Formula & System & Theory & Remark & Result \\
\hline
a free-standing (001) film of 2 cation layers cut from polar orthorhombic (Pca21) HfO2 & polar axis c, with 1 × (OH⁻ added on the positive face and H⁺ added on the negative face) per 26 Å² cell & r2SCAN+rVV10 & not checked against measurements & mean bond length of O bound to 2 cations (at the polarization's positive face) 1.98 Å; mean Bader charge of O bound to 2 cations (at the polarization's positive face) -1.27 e; mean bond length of O bound to 4 cations (at the polarization's positive face) 2.16 Å; mean Bader charge of O bound to 4 cations (at the polarization's positive face) -1.34 e; mean bond length of OH bound to 2 cations (at the polarization's positive face) 2.25 Å; mean Bader charge of OH bound to 2 cations (at the polarization's positive face) -0.70 e \\
unsupported 5-cation-layer (111) slab cleaved from ferroelectric o-Hf$_{0.5}$Zr$_{0.5}$O$_{2}$ (Pca21) & alternating hafnium and zirconium planes, polar along c, strained +1.5% in both in-plane directions, both faces bare & r2SCAN+rVV10 & not checked against measurements & mean bond length of O bound to 2 cations (at the polarization's positive face) 2.03 Å; mean Bader charge of O bound to 2 cations (at the polarization's positive face) -1.29 e; mean bond length of O bound to 3 cations (at the polarization's positive face) 2.15 Å; mean Bader charge of O bound to 3 cations (at the polarization's positive face) -1.34 e; mean bond length of O bound to 4 cations (at the polarization's positive face) 2.19 Å; mean Bader charge of O bound to 4 cations (at the polarization's positive face) -1.35 e \\
unsupported 8-cation-layer (001) slab cleaved from ferroelectric o-ZrO$_{2}$ (Pca21) & bare slab, polar direction along c, face labels follow the polarization of the bulk-truncated structure & r2SCAN+rVV10 & not checked against measurements; the film left that phase as it relaxed, and what it became depends on the search & mean bond length of O bound to 2 cations (at the polarization's negative face) 2.03 Å; mean Bader charge of O bound to 2 cations (at the polarization's negative face) -1.27 e; mean bond length of O bound to 3 cations (at the polarization's negative face) 2.11 Å; mean Bader charge of O bound to 3 cations (at the polarization's negative face) -1.33 e \\